Computed values

Within RPBE on rescaled r²SCAN geometries, an unsupported (112) film with a thickness of 2.35 nm, made of HfAl₃ (space group I4/mmm, no. 139) (D022 structure, 10 atomic layers) (remark: not checked against measurements) is found to have an excess energy over the bulk crystal (0 K) of 0.130 eV/atom and an excess energy per nominal surface area (0 K) of 1.40 J/m².